| crystal | space group | system | theory | result |
|---|---|---|---|---|
| rhombohedral PbBiSbB2O7 | R3 | - | hybrid DFT (HSE06) | calculated bandgap energy 2.93 eV |
| trigonal Ba3TaTi2O9 | P-3m1 | - | DFT (r2SCAN) | volume 13.2 Å^3/atom |
| MgAg2SnS4 | P-42m | - | r²SCAN0 | calculated lowest direct band-gap energy E_dir 2.489 eV |
| La3Te4 | R-3m | - | rVV10 | ΔEf -1.47 eV atom⁻¹ |
| rhombohedral HfSnPtSe6 | R3 | pressurized to 1 GPa | HSE12 | calculated bandgap energy 1.56 eV |
| LuAsO4 | P21/c | - | DFT (r2SCAN) | ΔEf -2.41 eV atom⁻¹ |
| cubic Sc4C3 | I-43d | -2.4% isotropic strain within the (110) plane | r²SCANh | calculated bandgap energy 0.92 eV |
| monoclinic MgIn2Se2Te2 | C2 | -1.2% isotropic strain within the (001) plane | evGW0@r²SCAN | calculated bandgap energy 2.28 eV |
| rhombohedral PtAg | R-3m | +1% isotropic strain within the (0001) plane | DFT (LDA) | electronic density of states near the Fermi level (within about 0.2 eV) 0.783 states/eV per atom; average Fermi velocity 4.673 10⁵ m/s |
| rhombohedral SrPtBr6 | R-3 | constrained to the SrNiBr6 lattice | PBE0-1/3 | calculated bandgap energy 3.78 eV |
| triclinic ordered SiS1.5Se0.5 | P-1 | P-1 ordering, 50% unlike pairs | RS-DDH | calculated bandgap energy 4.40 eV |
| TaMoNiAl9 | R3 | at 20 GPa | DFT (r2SCAN) | a-axis lattice constant 4.669 Å; cell parameter along the c axis 25.45 Å; mass density 5.998 g cm⁻³; avg. NN distance rNN 2.582 Å; shortest Ta–neighbor distance in the first coordination shell 2.636 Å; largest Ta–ligand distance in the first coordination shell 2.697 Å |